DFT results

Formula & Case & Functional & Remark & Result \\
\hline
amorphous Mo36Si54C10 & melt-quenched & PBEsol & some light atoms bonded to each other; a learned potential made the glass & smallest distance between two carbon atoms 1.38 Å; shortest C–Mo nearest-neighbor distance 1.99 Å; shortest C–Si nearest-neighbor distance 1.79 Å; smallest distance between two molybdenum atoms 2.57 Å; shortest Mo–Si nearest-neighbor distance 2.30 Å; smallest distance between two silicon atoms 2.33 Å \\
amorphous-phase Ru36Ta54C10 & melt-quenched & PBEsol & a learned potential made the glass & smallest distance between two carbon atoms 2.81 Å; shortest C–Ru nearest-neighbor distance 1.98 Å; shortest C–Ta nearest-neighbor distance 2.05 Å; smallest distance between two ruthenium atoms 2.45 Å; shortest Ru–Ta nearest-neighbor distance 2.40 Å; smallest distance between two tantalum atoms 2.63 Å \\